DFT results

[GGA-PBEsol] CaCoSb2 (P4/nmm), Au substituting for Co, 1 in 8: spin polarization ratio near the Fermi energy = -6.50 %, highest spin magnetic moment among all atomic sites = 0.815 μ_B
[OFR2] L12 PtNi3 (#221), As dopant on a Pt site, 1 in 8 (remark: doubtful: the average over energy may be far from the value at the Fermi level itself, and can even change the other way): spin polarization ratio near the Fermi energy = -50.45 %
[GGA-PBEsol] (1 0 0) NdCuGa3 surface (#107), 4.2 Å film: spin polarization ratio near the Fermi energy = 54.74 %, highest spin magnetic moment among all atomic sites = 3.152 μ_B
[r2SCAN+rVV10] Fe11Si5 (#221), Au dopant on a Si site (site 2 of 3), 1 in 10 (remark: doubtful: the cells may be in different spin or electronic states, so their differences needn't come from the stated change): spin polarization ratio near the Fermi energy = -39.08 %, total magnetic moment per cell = 45.23 μ_B
[HSE06 hybrid DFT] GdSnO (#129), neutral missing Gd atom, 24-atom cell: spin polarization ratio near the Fermi energy = -3.20 %, total magnetic moment per cell = 48.3 μ_B, highest spin magnetic moment among all atomic sites = 6.908 μ_B
[SCAN+rVV10] ZrS (#129), Fe dopant on a Zr site, 1 in 16: spin polarization ratio near the Fermi energy = -0.46 %, highest spin magnetic moment among all atomic sites = 2.524 μ_B
[r2SCAN+rVV10] CuNi2TeO6 (R3), Bi substituting for Cu, 1 in 4: spin polarization ratio near the Fermi energy = -92.30 %, total magnetic moment per cell = 2 μ_B, highest spin magnetic moment among all atomic sites = 1.651 μ_B
[GGA-PBEsol] (11-20) Co2Cu3Al2 surface (#160), 5.2 Å film (remark: doubtful): spin polarization ratio near the Fermi energy = -44.10 %
[OFR2] NiCu3Al (#160) (remark: doubtful): spin polarization ratio near the Fermi energy = -10.13 %
[r2SCAN+rVV10] Mg6MnFeO8 (#123): spin polarization ratio near the Fermi energy = 99.99 %, highest spin magnetic moment among all atomic sites = 4.267 μ_B
[GGA-PBEsol] ZnMnAsO (#99), neutral interstitial As, 32-atom cell: spin polarization ratio near the Fermi energy = 8.10 %, total magnetic moment per cell = 1.087 μ_B, highest spin magnetic moment among all atomic sites = 3.579 μ_B
[r2SCAN meta-GGA] (1 0 1) Fe8Si surface (#139), 6.2 Å film: spin polarization ratio near the Fermi energy = -41.28 %, highest spin magnetic moment among all atomic sites = 3.050 μ_B
[HSEsol] YbCoNiSi2 (#22): spin polarization ratio near the Fermi energy = 10.95 %, highest spin magnetic moment among all atomic sites = 1.221 μ_B
[GGA-PBEsol] Ti5Co4Pd (P4/mmm), neutral Co vacancy (site 1 of 2), 40-atom cell: spin polarization ratio near the Fermi energy = 6.84 %, highest spin magnetic moment among all atomic sites = 0.772 μ_B
[GGA-PBEsol] (0 0 1) Ti2V2C3 surface (#12), 9.9 Å film: spin polarization ratio near the Fermi energy = -1.99 %, highest spin magnetic moment among all atomic sites = 0.558 μ_B
[GGA-PBEsol] Ta5Mn4Rh (P4/mmm), (101) surface, 11.8 Å film: spin polarization ratio near the Fermi energy = -9.77 %
[r2SCAN meta-GGA] Sc4ZnN3 (P63/mmc), Fe substituting for Zn, 25% Fe (remark: doubtful: the run may have ended in a false, metastable or unconverged electronic or spin state): spin polarization ratio near the Fermi energy = -4.69 %, total magnetic moment per cell = 1.438 μ_B
[r2SCAN+rVV10] (1 1 0) CrNi5Zn4 surface (#123), 5.5 Å film: spin polarization ratio near the Fermi energy = 29.42 %, highest spin magnetic moment among all atomic sites = 3.579 μ_B
[r2SCAN meta-GGA] Heusler TiCo2Al, Cu dopant on a Co site, 1 in 16 (remark: doubtful: the average over energy may be far from the value at the Fermi level itself, and can even change the other way): spin polarization ratio near the Fermi energy = 69.43 %
[GGA-PBEsol] Hf2Ti2VSe10, As dopant on a Se site (next to 1 Hf and 2 Ti) in a sheet, 5% As (remark: doubtful: the cells may differ in a second way, such as a distortion that only some of them made, so their differences needn't come from the stated change): spin polarization ratio near the Fermi energy = 12.00 %, total magnetic moment per cell = 0.784 μ_B, highest spin magnetic moment among all atomic sites = 0.676 μ_B
[MS-B86bl] (0 1 0) PtNi2 surface (#63), 11.0 Å film (remark: doubtful): spin polarization ratio near the Fermi energy = -66.10 %
[MS0] (1 0 0) CaPdMnGe2 surface (#119), 8.3 Å film (remark: doubtful): spin polarization ratio near the Fermi energy = -12.72 %
[DFT-LDA] Ca2Au3Bi (#191), Ti dopant on a Ca site (next to 12 Au and 2 Ca), 1 in 12: spin polarization ratio near the Fermi energy = 4.18 %, highest spin magnetic moment among all atomic sites = 0.380 μ_B
[HSE06 hybrid DFT] Ti6MoCo5 (#12), Al dopant on a Co site (site 2 of 3), 1 in 15: spin polarization ratio near the Fermi energy = 52.91 %, highest spin magnetic moment among all atomic sites = 1.766 μ_B